Li3Ga (Fm-3m) was studied in HSE12s, where its calculated bandgap equals 0.00 eV.
Within PET-OMat-S (machine-learned potential), Cd3HgSSe2Te (Cm) is found to have a bulk modulus of 43 GPa.
CoPd8 (I4/mmm) was studied in r²SCAN, where its elastic stiffness c13 equals 153.2 GPa, its elastic stiffness c33 equals 229.3 GPa, its elastic stiffness c44 equals 86.16 GPa, its maximum local spin moment equals 2.410 Bohr magnetons, its Poisson's ratio νH in the Hill approximation equals 0.346 and its polycrystalline P-wave velocity equals 4.779 km s⁻¹.
Within DFT-LDA, Hg2Be3S3Te2 (R3m) is found to have a DOS within ~0.2 eV of EF of 0.102 states/eV per atom.